formula, system, method, remark, result
transition state for N diffusion into Si/Ti-terminated TiSi(210), "axes b < c < a, the most weakly bound atom of an adsorbed layer of 10.3 N atoms/nm² (10 per cell), with the others left on the surface, between its most stable site on the surface and that up to 2.15 Å deep", rev-vdW-DF2, "the layer reconstructs the surface, and other reconstructions may be lower", "ν_⊥(N) (lower of two modes perpendicular to the path, fixed host) 524 cm⁻¹; vibrational wavenumber of N in the frozen host (upper of two modes normal to the path) 667 cm⁻¹"
N absorbed interstitially just under the Al-terminated NiAl(100) surface, "the most weakly bound atom of an adsorbed layer of 4.5 N atoms/nm² (3 per cell), with the others left on the surface, most stable site 2.15 to 4.3 Å deep", rev-vdW-DF2, -, lowest of the three vibrational frequencies of N (host atoms fixed) 437 cm⁻¹; intermediate frequency among the three frozen-host vibrational modes of the nitrogen atom 459 cm⁻¹; wavenumber ν̃ of the highest of three localised nitrogen vibrations in a static lattice 646 cm⁻¹